First-principles data

| Formula | Symmetry | Method | Result |
|---|---|---|---|
| Cs₃Be₂PaO₆ | P-3m1, trigonal | r2SCAN+SOC | hole-band spin splitting 0.00 meV; linear-in-k valence-band spin-splitting parameter 0.00 eV Å; conduction band spin-splitting energy 0.00 meV; conduction-band spin-splitting coefficient α 0.00 eV Å |
| beta-KBH₄ | - | r2SCAN+SOC | hole-band spin splitting 0.00 meV; linear-in-k valence-band spin-splitting parameter 0.00 eV Å; conduction band spin-splitting energy 0.00 meV; conduction-band spin-splitting coefficient α 0.00 eV Å |
| AcAuAsH | P3m1, trigonal | r2SCAN+SOC | hole-band spin splitting 26 meV; linear-in-k valence-band spin-splitting parameter 0.46 eV Å; conduction band spin-splitting energy 2 meV; conduction-band spin-splitting coefficient α 0.14 eV Å |
| NaSc₂F₇ | Cmmm, orthorhombic | r2SCAN+SOC | hole-band spin splitting 0.00 meV; linear-in-k valence-band spin-splitting parameter 0.00 eV Å; conduction band spin-splitting energy 0.00 meV; conduction-band spin-splitting coefficient α 0.00 eV Å |
| RbNaTeCl6 | P312 | r2SCAN+SOC | hole-band spin splitting 0.00 meV; conduction band spin-splitting energy 190 meV |
| MgTe | Pmmn | r2SCAN+SOC | hole-band spin splitting 0.00 meV; linear-in-k valence-band spin-splitting parameter 0.00 eV Å; conduction band spin-splitting energy 0.00 meV; conduction-band spin-splitting coefficient α 0.00 eV Å |
| bradleyite (Na₃Mg(CO₃)(PO₄)) | - | r2SCAN+SOC | hole-band spin splitting 0.00 meV; linear-in-k valence-band spin-splitting parameter 0.00 eV Å; conduction band spin-splitting energy 0.00 meV; conduction-band spin-splitting coefficient α 0.00 eV Å |
| Mg₂BiH | Pnma, orthorhombic | r2SCAN+SOC | hole-band spin splitting 0.00 meV; linear-in-k valence-band spin-splitting parameter 0.00 eV Å; conduction band spin-splitting energy 0.00 meV; conduction-band spin-splitting coefficient α 0.00 eV Å |
| C₁₈H₁₄Te | C2/c, monoclinic | r2SCAN+SOC | hole-band spin splitting 0.00 meV; linear-in-k valence-band spin-splitting parameter 0.00 eV Å; conduction band spin-splitting energy 0.00 meV; conduction-band spin-splitting coefficient α 0.00 eV Å |
| BaYAuTe2Se | Cmcm | r2SCAN+SOC | hole-band spin splitting 0.00 meV; linear-in-k valence-band spin-splitting parameter 0.00 eV Å; conduction band spin-splitting energy 0.00 meV; conduction-band spin-splitting coefficient α 0.00 eV Å |
| C₆H₁₆I₂N₂Pt | C2/c, monoclinic | r2SCAN+SOC | hole-band spin splitting 0.00 meV; linear-in-k valence-band spin-splitting parameter 0.00 eV Å; conduction band spin-splitting energy 0.00 meV; conduction-band spin-splitting coefficient α 0.00 eV Å |
| Tl₂SiSe₃ | P-1, triclinic | r2SCAN+SOC | hole-band spin splitting 0.00 meV; linear-in-k valence-band spin-splitting parameter 0.00 eV Å; conduction band spin-splitting energy 0.00 meV; conduction-band spin-splitting coefficient α 0.00 eV Å |
| Ba₂B₅O₉Cl | Pnn2, orthorhombic | r2SCAN+SOC | hole-band spin splitting 2 meV; conduction band spin-splitting energy 0.00 meV |
| BiInS₃ | Pnma, orthorhombic | r2SCAN+SOC | hole-band spin splitting 0.00 meV; linear-in-k valence-band spin-splitting parameter 0.00 eV Å; conduction band spin-splitting energy 0.00 meV; conduction-band spin-splitting coefficient α 0.00 eV Å |
| CsNbBr₆ | C2/c, monoclinic | r2SCAN+SOC | hole-band spin splitting 0.00 meV; linear-in-k valence-band spin-splitting parameter 0.00 eV Å; conduction band spin-splitting energy 0.00 meV; conduction-band spin-splitting coefficient α 0.00 eV Å |
| Li₂Ag₂HgF₆ | C2/m, monoclinic | r2SCAN+SOC | hole-band spin splitting 0.00 meV; linear-in-k valence-band spin-splitting parameter 0.00 eV Å; conduction band spin-splitting energy 0.00 meV; conduction-band spin-splitting coefficient α 0.00 eV Å |
| RbLiMgS₂ | I-4m2, tetragonal | r2SCAN+SOC | hole-band spin splitting 18 meV; conduction band spin-splitting energy 0.00 meV |
| CaC₂O₄ | C2/m, monoclinic | r2SCAN+SOC | hole-band spin splitting 0.00 meV; linear-in-k valence-band spin-splitting parameter 0.00 eV Å; conduction band spin-splitting energy 0.00 meV; conduction-band spin-splitting coefficient α 0.00 eV Å |
| C₁₂H₁₂HgI₂N₂ | P-1, triclinic | r2SCAN+SOC | hole-band spin splitting 0.00 meV; linear-in-k valence-band spin-splitting parameter 0.00 eV Å; conduction band spin-splitting energy 0.00 meV; conduction-band spin-splitting coefficient α 0.00 eV Å |
| ZrBr₄ | P2/c, monoclinic | r2SCAN+SOC | hole-band spin splitting 0.00 meV; linear-in-k valence-band spin-splitting parameter 0.00 eV Å; conduction band spin-splitting energy 0.00 meV; conduction-band spin-splitting coefficient α 0.00 eV Å |
| Sr₂PtTeO₆ | C2/m, monoclinic | r2SCAN+SOC | hole-band spin splitting 0.00 meV; linear-in-k valence-band spin-splitting parameter 0.00 eV Å; conduction band spin-splitting energy 0.00 meV; conduction-band spin-splitting coefficient α 0.00 eV Å |
| Sr3AsN | Imma | r2SCAN+SOC | hole-band spin splitting 0.00 meV; linear-in-k valence-band spin-splitting parameter 0.00 eV Å; conduction band spin-splitting energy 0.00 meV; conduction-band spin-splitting coefficient α 0.00 eV Å |
| Ba4P2O | Cmce | r2SCAN+SOC | hole-band spin splitting 0.00 meV; linear-in-k valence-band spin-splitting parameter 0.00 eV Å; conduction band spin-splitting energy 0.00 meV; conduction-band spin-splitting coefficient α 0.00 eV Å |
| Ag₂HgGeTe₂S₂ | C2, monoclinic | r2SCAN+SOC | hole-band spin splitting 81 meV; conduction band spin-splitting energy 33 meV; conduction-band spin-splitting coefficient α 1.2 eV Å |